Simulation summary

formula; space group; case; functional; remark; result
stibioclaudetite (SbAsO3); -; (010) facet, terminated by AsO over SbO, from the bulk band edges; HSE06; -; conduction band minimum below the vacuum level 1.8 eV
Ca3IrO6; P21/c, #14; neutral calcium vacancy defect, Wyckoff 2a, (x, y, z) = (0, 0, 0), Ca-rich chemical potentials; r2SCAN; -; E_f (unrelaxed) 9.02 eV
Te2Se (11-20) surface; R3m, #160; terminated by half a layer of Te2Se over Te2Se, from the bulk band edges; r2SCAN+rVV10; -; E_vac − E_VBM 5.3 eV
Ca2Mg(PO4)2·2H2O; P-1, #2; nitrogen atom occupying an oxygen lattice site, Wyckoff position 2i (0.07, 0.95, 0.28); HSE06; -; "ε(0/+) − Ev 1.91 eV; Ec − ε(0/+) 5.56 eV; ε(-/0) − Ev 2.98 eV; Ec − ε(-/0) 4.50 eV"
Ta5Nb4Fe (001) surface; P4/mmm, #123; terminated by Ta over Nb, Ta and Fe; r2SCAN; -; work function φ 3.7 eV
CuAlCr4Te8; F-43m, #216; neutral copper vacancy defect, Cu-rich limit; r2SCAN+rVV10; -; E_f 0.2 eV
Ta3Co3C; Fd-3m, #227; Co–Ta antisite pair, charge: 0; r2SCAN; -; energy required to interchange two atoms on nearby lattice sites 1.18 eV
InCrO4F; C2/m; (11-1) surface, ending in O (out of CrO) over Cr (out of CrO) and 2 O; r2SCAN; -; shift of the outer O atoms toward the vacuum, relative to the slab midplane -0.23 Å
Zn0.743Sn0.257Se; F-43m, #216; disordered solid solution; r2SCAN; The cell didn't keep the structure that is given, since its atoms moved up to 1.4 Å from their sites and it was strained by 7%, so its values are those of a distorted form; "⟨Zn–Se⟩ bond length 2.48 Å; ⟨Sn–Se⟩ bond length 2.88 Å"
Bi2OS2; P4/nmm, #129; lead atom occupying a bismuth lattice site, 2c site (0.25, 0.25, 0.63), most favorable growth conditions for this defect; r2SCAN+rVV10 with HSE06 band edges; further charges may be stable; "defect formation energy of the +1 charge state for EF at the valence band edge 1.29 eV; defect formation energy of the 0 charge state for EF at the valence band edge 1.06 eV; defect formation energy of the -1 charge state for EF at the valence band edge 1.08 eV"
AuGeAs; C2, #5; sulfur atom occupying an arsenic lattice site; r2SCAN with HSE06 band edges; -; "ε(0/+) − Ev 0.45 eV; Ec − ε(0/+) 0.00 eV"
Rb2SrThS4; P2/m, #10; strontium on the thorium site; HSE06; further charges may be stable; "ε(2-/0) − Ev 0.92 eV; Ec − ε(2-/0) 2.28 eV"
Hf3GeO8; P-43m; O vacancy, site 4e at 0.7 0.7 0.7; r2SCAN with HSE06 band edges; further charges may be stable; "ZPL (h⁺ capture at q = +1) 3.13 eV; reorganisation energy λ for hole capture by a centre of charge +1 2.02 eV; peak emission energy Eem for hole capture at charge +1 (if radiative) 1.11 eV; full width at half maximum of the emission band at room temperature for hole capture at charge +1 0.82 eV"
beta-Si3N4; P63/m; B on Si's site next to P on Si's site; PBE0; "some electrons of B_Si–P_Si(-4) may be the host's own; B_Si–P_Si(-4) may not be converged"; metastable ε(4-/3-) − Ev 5.97 eV
ZnSn2O5; Cmcm, #63; zinc vacancy defect; r2SCAN with HSE06 band edges; further charges may be stable; "number of unpaired electrons in the +2 charge state 0.00; number of unpaired electrons in the 0 charge state 0.00; number of unpaired electrons in the -1 charge state 1; number of unpaired electrons in the -2 charge state 0.00"
Sr2LaMg9; R-3m; (10-11) surface, ending in Mg over 2 Mg, Mg and 2 Mg and, on the other side, ending in Sr over Mg; r2SCAN; -; "surface energy averaged over both terminations 0.75 J/m2; mean tensile surface stress averaged over in-plane directions 0.3 N/m"